DFT results

compound; space group; functional; phonon-limited resistivity at 300 K [μΩ cm]; measured
Sn2Zn2Ba; P4/nmm, tetragonal; PBEsol + SOC; 22.0; -
SnGaSr; P6_3/mmc, hexagonal; r2SCAN meta-GGA; 71.0; -
GaTi3N; Cmcm, orthorhombic; r2SCAN meta-GGA; 30.0; -
D024 Al3Dy; -; r2SCAN meta-GGA; 13.0; -
FeSb2O6; P42/mnm; DFT (PBEsol); 39.0; -
Al3IrCa2; P6_3/mmc, hexagonal; PBEsol + SOC; 44.0; -
Cu3Sn; P63/mmc; r2SCAN meta-GGA; 7.1; Cu3Sn (phase not stated): resistivity 8.93 μΩ cm (298 K)
CaRhSn2; Cmcm; r2SCAN meta-GGA; 20.0; -
AlV4C3 MAX phase; -; r2SCAN meta-GGA; 37.0; -
In4Pd2SrBa; Amm2, orthorhombic; r2SCAN meta-GGA; 27.0; -
Al3Hf4; P6/mmm, hexagonal; PBEsol + SOC; 23.0; -
Mo3Pd2N; P4132; r2SCAN meta-GGA; 110.0; -